Calculated properties

cubic CuZn (Pm-3m), [001](110) slip by RPBE on r2SCAN geometries (remark: not checked against measurements) → unstable stacking-fault energy, also relaxed sideways 339 mJ/m²
hexagonal BN (P6$_{3}$mc), γ-line for a rigid shift of 1/3[-12-10] on the (10-10) plane, between atomic planes 1.47 Å apart by r²SCAN (remark: not checked against measurements) → unstable stacking fault energy γ$_{usf}$ with relaxation only normal to the slip plane 5782 mJ/m², normalised shear displacement at the peak of the γ-line, out-of-plane relaxation only 0.5, theoretical shear strength from the maximum slope of the γ-surface slip path, with relaxation only perpendicular to the slip plane 91.83 GPa
GaAs (F-43m), slip by 1/2[1-10] on (111), in the glide set by r²SCAN (remark: not checked against measurements) → unstable stacking-fault energy, also relaxed sideways 1332 mJ/m², normalised shear displacement at the peak of the γ-line, relaxed laterally and along the normal 0.75
cubic C (Fd-3m), γ-line for a rigid shift of 1/2[1-10] on the (111) plane, in the glide set by PBEsol on r2SCAN geometries (remark: not checked against measurements) → unstable stacking-fault energy, also relaxed sideways 5605 mJ/m²
cubic InAs (F-43m), γ-line for a rigid shift of 1/6[11-2] on the (111) plane, in the glide set by LDA on r2SCAN geometries (remark: not checked against measurements) → unstable stacking fault energy γ$_{usf}$ with relaxation only normal to the slip plane 1094 mJ/m², γ-surface energy at the full slip vector, atoms relaxed only perpendicular to the slip plane 38.8 mJ/m²
cubic BAs (F-43m), γ-line for a rigid shift of 1/2[110] on the (001) plane, between atomic planes 1.20 Å apart by LDA on r2SCAN geometries (remark: not checked against measurements) → unstable stacking fault energy γ$_{usf}$ with relaxation only normal to the slip plane 4813 mJ/m²
tetragonal TiAl (P4/mmm), γ-line for a rigid shift of 1/6[11-2] on the (111) plane, under 2% tensile biaxial strain in the plane by LDA on r2SCAN geometries (remark: not checked against measurements) → unstable stacking fault energy γ$_{usf}$ with relaxation only normal to the slip plane 368 mJ/m², γ-surface energy at the full slip vector, atoms relaxed only perpendicular to the slip plane 169 mJ/m²
cubic Pd (Fm-3m), γ-line for a rigid shift of 1/2[1-10] on the (110) plane by LDA on r2SCAN geometries (remark: not checked against measurements) → unstable stacking fault energy γ$_{usf}$ with relaxation only normal to the slip plane 772 mJ/m²